| Formula | Space group | System | Method | Remark | Result |
|---|---|---|---|---|---|
| AlN(0001) (top-layer Al sites: 75% Al-NH2, 25% Al-NH3) | - | etch step *Al + *NH2 + HF(g) → *Al-F + NH3(g) (HF turning NH2 into NH3), in-plane cell area of 1.00 nm² | r2SCAN+rVV10 | the polar slab has an unscreened field; the saddle covers only a later part of the step | μ⊥(TS) − μ⊥(initial surface) per cell, positive toward the vacuum -0.02 e Å |
| amorphous oxide of In and Zn in the atomic ratio 1:3 | - | O atom (bonded to 1 In and 3 Zn; 3.46 Å from the defect) at interstitial H (charge -1; as a hydroxyl; nearest metals Zn at 2.0 Å, Zn at 2.2 Å, Zn at 2.6 Å, In at 2.6 Å and Zn at 2.7 Å) | DFT (r2SCAN) | not checked against measurements; a learned potential made the glass; it may ionize in a larger cell; metals trap two of the electrons, and in HSE06 such forms are almost never as stable as charge +1; without the cell's charged background, about 0.2 eV higher per unit of positive charge; with the core hole its sign may differ | initial-state O 1s core-level binding energy shift relative to the O average in the defect-free film -0.02 eV; O 1s binding energy shift without final-state effects, relative to the same atom in the absence of the defect -0.17 eV |
| low-density amorphous InGaZnO4 (5.53 g/cm³) | - | O atom (bonded to 3 In and 1 Ga; 3.15 Å from the defect) at interstitial H (charge -1; as a hydroxyl; nearest metals Ga at 2.4 Å, In at 2.8 Å, In at 2.8 Å, Ga at 2.9 Å and Zn at 2.9 Å) | DFT (r2SCAN) | such values missed their lab check; a learned potential made the glass; it may ionize in a larger cell; metals trap two of the electrons, and in HSE06 such forms are almost never as stable as charge +1; includes a lasting rearrangement of the glass | ¹⁷O quadrupole coupling constant (C_Q) 2.62 MHz; η (EFG) 0.28 |
| P63mc phase of GaN incorporating 2.7×10²¹ Zn atoms per cm³ in place of 6.25% of its Ga atoms | - | periodic dopants in charge state q = 0, undoped lattice parameters from r2SCAN, w/o SOC | HSE06 on r2SCAN geometries | not checked against measurements; its carriers are neither clearly free nor bound | spin magnetic moment per dopant atom 0.85 μ_B; Zn local moment 0.06 μ_B; magnetic moment on the neighbours of Zn 0.57 μ_B |
| amorphous oxide of Ga and Zn in the atomic ratio 5:1 | - | Ga atom (bonded to 5 O; 2.15 Å from the defect) at an O vacancy (charge 0; the missing O was bonded to 3 Ga; nearest metals Ga at 1.4 Å, Ga at 1.5 Å, Ga at 2.1 Å, Ga at 3.2 Å and Ga at 3.3 Å) | DFT (r2SCAN) | such values missed their lab check; a learned potential made the glass | ⁷¹Ga C_Q 19.9 MHz; η (EFG) 0.71 |
| an isolated pair of neutral Ca and Cs atoms | - | lowest electronic state found, classical scattering by the repulsive part of the potential, by centre-of-mass energy | scalar-relativistic r2SCAN | not checked against measurements | diffusion cross-section Q⁽¹⁾ at E = 100 eV 5.24 Å²; diffusion cross-section Q⁽¹⁾ at E = 300 eV 3.03 Å²; diffusion cross-section Q⁽¹⁾ at E = 1000 eV 1.49 Å²; diffusion cross-section Q⁽¹⁾ at E = 3000 eV 0.737 Å² |
| monoclinic HfO2 | P21/c | interstitial C, net spin 0 μB at charge 0 and 1 μB at charge -1, in a metastable form at charge 0 | hybrid DFT (HSE06) | one charge is never the lowest (negative U) | configuration-coordinate difference ΔQ between the q = 0 and q = -1 equilibrium geometries 3.32 amu^½ Å; largest atom displacement on changing charge state, 0/-1 0.42 Å |
| SiH3(NMe2) adsorbed on fluorinated β-Ga2O3(010), with 2.9 terminal F and 8.7 bridging F per nm² | - | molecular adsorption, coverage 0.73 nm⁻² | HSE06-D3//r2SCAN+rVV10 | not checked against measurements; the surface is metastable, as it has a lower form | adsorption energy E_ads (negative = exothermic) -1.67 eV |
| reaction acac* → CH3C(O)CHC(CH2)O* + H* on Si-terminated IrSi(011) (axes b < a < c) | - | acac: acetylacetonate | r2SCAN+rVV10//rev-vdW-DF2 | the same calculation in rev-vdW-DF2 missed its lab check | ETS − EIS, with the adsorbed reactant as initial state 0.50 eV |
| Be-substituted Pbca Hf0.5Zr0.5O2 (antipolar orthorhombic), Be/(all cations) = 3.12%, compensating O vacancy site fraction = 1.56% | - | zero stress, one Zr16Hf15BeO63 special quasirandom structure (SQS) | r2SCAN+rVV10 | - | cell volume divided by the number of cation sites 33.30 Å3 |
| indium- and tantalum-doped TiO2 anatase (1 In and 1 Ta in place of titanium in 8 formula units) | - | most favorable arrangement found, P2 symmetry, no external stress | DFT-PBEsol | not checked against measurements; its symmetry isn't settled | softest optical mode frequency at Γ (24 atoms per cell, LO-TO splitting not included) 27 cm⁻¹; frequency of the hardest optical Γ mode in the 24-atom cell with no LO-TO correction 861 cm⁻¹ |
| OH-terminated amorphous Ta2O5 (4.7 OH nm⁻²) | - | HfCl4 adsorbed on a full inhibitor layer of aniline (bound by aniline + OH* → C6H6N* + H2O; 3.9 per nm²), less one molecule per cell,, supercell area of 1.27 nm² | transition-state theory on r2SCAN+rVV10 | not checked against measurements; one patch of a glass that a learned potential made; the slab has a lower form; with estimated vibrations | activation energy for molecular desorption from the Arrhenius equation at 250 °C 1.14 eV; log10 A (s⁻¹), molecular desorption, 250 °C 17.8; decadic logarithm of the molecular desorption rate constant in s⁻¹ at 150 °C 4.2; decadic logarithm of the molecular desorption rate constant in s⁻¹ at 250 °C 6.8; decadic logarithm of the molecular desorption rate constant in s⁻¹ at 350 °C 8.5 |
| the aqueous conversion of [B(C6H5O2)(OH)2] (trigonal planar, singlet, ligand bound by 1 phenolic O, protonated at phenolic O) to [B(C6H4O2)(OH)] (trigonal planar, singlet, ligand bound by 2 phenolic O) | - | balanced by liquid water; ligand, in any protonation state: catecholate | ωB97M-V/SMD//B3LYP-D4 with no outer waters | not checked against measurements | standard Gibbs energy change (ΔG°, 25 °C) -3.3 kJ/mol |
| regular Si-O bond near the interface of nitrided SiO2 on 4H-SiC(11-20) | - | 0.7 Å into the amorphous SiO2 from interface 1, total charge 0, reaction: Si-O + H2O → Si-OH + H-O | r2SCAN + transition-state theory with a kT/h prefactor | one path at one site in one model; may include a change elsewhere in the stack; not checked against measurements | log10 of the ZPE-corrected forward rate constant in s⁻¹ at 125 °C -1.1; log10 of the ZPE-corrected forward rate constant in s⁻¹ at 400 °C 4.8; decadic logarithm of the ZPVE-corrected rate constant of the reverse reaction in s⁻¹ at 125 °C 10.8; decadic logarithm of the ZPVE-corrected rate constant of the reverse reaction in s⁻¹ at 400 °C 11.9 |
| α-cristobalite SiO2(101) with 4.9 single silanols per nm² | - | etch step (*O)3Hf(OH) + HF(g) → (*O)3HfF + H2O(g) (HF replacing OH; Hf in place of the reacting Si atom), 1.63 nm² cell | r2SCAN+rVV10 | the saddle covers only a later part of the step; charges from the smooth valence density | partial charge (Bader) on the reacting hafnium at the transition state 2.63 e; partial charge (Bader) on the reacting oxygen at the transition state -1.36 e; partial charge (Bader) on the reacting fluorine at the transition state -0.72 e; partial charge (Bader) on the reacting hydrogen at the transition state 0.67 e |
| polar orthorhombic (Pca21) Hf0.5Zr0.5O2 with Ca on 3.12% of the cation sites and compensating vacancies on 1.56% of the O sites | - | clamped to the polar phase's (001) plane at +1% biaxial strain, in its own lowest orientation, one quasi-random Zr16Hf15CaO63 cell | HSE06 on r2SCAN+rVV10 geometries | not checked against measurements | calculated band gap (counting any defect levels) 5.1 eV |
| cyclo[CH2CH2CH2CH2CH2CH2](ads) → cyclo[CH2CH2CH2CH2CH2CH](ads) + H(ads) on the mixed Ru/Si-terminated (110) surface of CsCl-structured RuSi | - | - | harmonic transition-state theory on r2SCAN+rVV10//rev-vdW-DF2 | the same calculation in rev-vdW-DF2 missed its lab check on barriers | log10 of the forward rate constant in s⁻¹ at 200 °C 1.7; log10 of the forward rate constant in s⁻¹ at 300 °C 3.6; log10 of the forward rate constant in s⁻¹ at 400 °C 4.9; log10 of the reverse rate constant in s⁻¹ at 300 °C, per site at unit coverages 8.2; reactive sticking coefficient at 300 °C (log10) -6.4 |
| gaseous CF3CH=CF2 | - | name: 1,1,3,3,3-pentafluoropropene | ωB97M-V//ωB97X-D3(BJ) | not checked against measurements | E(neutral) − E(anion) at the anion's equilibrium geometry 1.65 eV |
| Ir/Ir(111), single adatom at an A-type step with alternating Ir and Co edge atoms | - | - | DFT-PBEsol | the same calculation in r2SCAN+rVV10 missed its lab check on metal adatoms; the added element's arrangement is assumed; one such structure, met by chance | ΔE_ads relative to the free atom, after incorporation into or rearrangement of the surface -8.383 eV |
| amorphous Ga-Zn oxide (Ga:Zn = 1:2) | - | O atom (neighbours Zn at 1.87 Å (which has 4 O), Zn at 1.89 Å (4 O), Zn at 2.01 Å (3 O), Zn at 2.16 Å (4 O); 2.58 Å from the defect) at an O vacancy holding one H (charge -1; as H on metal; the missing O was bonded to 2 Ga and 1 Zn; nearest metals Ga at 1.6 Å, Ga at 1.7 Å, Zn at 2.1 Å, Zn at 2.6 Å and Zn at 3.5 Å) | LAK on r2SCAN geometries | such values missed their lab check; a learned potential made the glass; metals trap two of the electrons, and in HSE06 such forms are almost never as stable as charge +1 | ¹⁷O quadrupole coupling constant (C_Q) 2.65 MHz; η (EFG) 0.44 |
| ZB Ga0.75Sc0.25N containing 8.33% indium (cation basis) | - | zero stress, one Ga32Sc12In4N48 special quasirandom structure (SQS) | r2SCAN+rVV10 | - | average AIM (Bader) charge of Ga 1.63 e; average AIM (Bader) charge of Sc 1.88 e; average AIM (Bader) charge of In 1.52 e; average AIM (Bader) charge of N -1.68 e |
| aqueous cleavage of the Si-O bond of Si(CH3)3-OSi(OH)3 (a cluster model of a silylated oxide or low-k film) by HO2⁻ (keeping its O-O bond) | - | 1 M etchant, 3 more waters treated explicitly, associative channel | r2SCAN-D4/SMD//B3LYP-D4 | this method missed its lab check; in ωB97M-V/SMD it lies below a neighboring minimum, so is no barrier from that side | Gibbs free energy of the first transition state (Si-O bond formation) relative to the separated reactants at 25 °C 50.2 kJ/mol |
| bcc-Mo Σ19 (116)[1-10] symmetric tilt grain boundary containing Si | - | replacing Mo, 3.27 solute atoms per nm² | LAK + Landauer transport | the same calculation in r2SCAN missed its lab check on pure metals' clean boundaries; may not be converged; the boundary changed form in its last relaxation | solute contribution to the specific grain boundary resistance 0.141 fΩ m²; specific resistance 1.04 fΩ m²; mean electron reflection probability 55.4 %; G/A (Landauer) 0.5338 ×10¹⁵ S/m² |
| gas-phase ligand exchange Ni(CH2CHCH2)Cp + AlCl3 → Ni(CH2CHCH2)Cl + AlCpCl2 | - | - | PW6B95-D3(BJ)//ωB97X-D3(BJ) | not checked against measurements | heat of reaction ΔH at 298 K 88.5 kJ/mol |